First-principles data

With r²SCAN+rVV10, we obtain for an As atom (in AsH2; bonded to 2 H, and to 2 Al of the surface) of reacted AsH3 (split into AsH2 (on Al) and H (on N)) on bare (10-10) face of AlN (coverage 1.08 per nm²) (remark: other products may be lower) a d_As-H of 1.50 Å, a shortest As(adsorbate)–Al(surface) bond length of 2.57 Å, a maximum As–Al bond distance to the substrate of 2.59 Å and a Δz above the uppermost heavy atom of the adsorbate-free surface of 2.1 Å.